Q: What does WC give for monoclinic GeSiN2O [#4]?
A: The calculated band gap is 3.88 eV.

Task: estimate the PBE+D3 result for the (0 0 1) rocksalt NaBr surface (8.9 Å film) (remark: doubtful: it includes the strain energy of another functional's geometry).
Answer: surface energy 0.27 J/m²
Experiment gives the (001) surface of NaBr (Fm-3m) a surface energy of 0.178 J/m² ((001) face, extrapolated to 0 K, cleavage or contact angle).

Task: estimate the r2SCAN result for neutral V_Mo (next to 5 Ge and 5 Si) in monoclinic W2Mo2Ge3Si5 [#6] (24-atom cell, from the pure elements).
Answer: defect formation energy 3.13 eV

Q: What does PBEsol give for neutral V_N (site 2 of 4) in trigonal ordered In0.25Ga0.75N [#156] (32-atom cell, from the pure elements)?
A: The defect formation energy is 3.45 eV.

Task: estimate the LDA result for neutral V_S in trigonal NbMoSSe3 [#156] (24-atom cell) (remark: doubtful: the average over energy may be far from the value at the Fermi level itself, and can even change the other way).
Answer: density of states within about 0.4 eV of the Fermi level 0.295 states/eV per atom

Q: What does PBE give for cubic Laves phase CaAl2?
A: The density of states within about 0.4 eV of the Fermi level is 0.505 states/eV per atom.

Task: estimate the PBEsol result for the (0 1 0) monoclinic SiGe2N4 surface [#11] (6.0 Å film).
Answer: ionization potential 6.25 eV

Task: estimate the PBE result for rhombohedral PdNi [#166].
Answer: net moment 0.54 μB per atom